Calculated properties

Calculations on GaB2N2P (P3m1, No. 156) with MACE-MPA-0 (machine-learned potential) yield an elastic constant C44 of 89.04 GPa, a Poisson's ratio (Hill average) of 0.301, a Vickers hardness (empirical estimate) of 13.81 GPa, a longitudinal speed of sound in a polycrystal of 8.627 km/s, a transverse speed of sound in a polycrystal of 4.604 km/s and an elastic Debye temperature of 719.3 K.
Calculations on Sr2SeSO6 (Pm, No. 6) with GGA-PBE yield an electron effective mass of 0.81 m_e.
Calculations on ZnIn2SnO6 (R-3, No. 148) with SevenNet-l3i5 (machine-learned potential) yield a bulk modulus of 122 GPa.
With GGA-PBEsol, we obtain for Li4Cl3Br (P4/mmm, No. 123) a volume of 17.9 Å³/atom.
With MACE-MPA-0 (machine-learned potential), we obtain for KLaRu2O6 (P4/mmm, No. 123) a volume of 12.7 Å³/atom.
Calculations on NbCu (P4/mmm, No. 123) with r²SCAN yield a calculated band gap of 0.00 eV.
With LDA, we obtain for TaNbS5 (Pm, No. 6) a density of states within about 0.2 eV of the Fermi level of 0.574 states/eV per atom.
Calculations on Hf4NbN5 (I4/mmm, No. 139) with PET-MAD-S 1.6 (machine-learned potential) yield a shear modulus (Hill average) of 106.0 GPa, a Young's modulus (Hill average) of 275.8 GPa, an elastic constant C11 of 396.4 GPa, an elastic constant C12 of 213.9 GPa, an elastic constant C13 of 97.72 GPa and an elastic constant C33 of 473.5 GPa.
With GGA-PBEsol, we obtain for hcp Ni a lowest optical phonon at the zone centre (negative if imaginary) of 142.2 cm⁻¹.
With GGA-PBE, we obtain for LiInIr4O8 (F-43m, No. 216) (biaxially strained by +2% in the (001) plane) a density of states within about 0.4 eV of the Fermi level of 0.352 states/eV per atom, an energy relative to the unstrained cell of 4.455 meV/atom and a mean in-plane stress, positive in tension of 2.880 GPa.
With GGA-PBEsol, we obtain for LaAgSb2 (P4/nmm) (+1.2% biaxial strain in the (100) plane) an energy relative to the unstrained cell of 2.595 meV/atom and a mean in-plane stress, positive in tension of 1.365 GPa.
Calculations on BaPbHf2O6 (P4/mmm, No. 123) (biaxially strained by -2.4% in the (001) plane) with r²SCAN yield a volume of 13.9 Å³/atom.
With PET-OMat-S (machine-learned potential), we obtain for Li2TaNbO6 (R-3, No. 148) a lowest optical phonon at the zone centre (negative if imaginary) of -110.2 cm⁻¹.
Calculations on zircon-type ZrSiO4 with r²SCAN yield a calculated smallest direct gap of 5.460 eV.
With GGA-PBEsol, we obtain for MoPt5 (Cm, No. 8) a formation energy of -0.16 eV/atom.
Calculations on K2CuBiBr6 (Fm-3m, No. 225) (4 GPa) with RPBE yield a lowest optical phonon at the zone centre (negative if imaginary) of -53.16 cm⁻¹.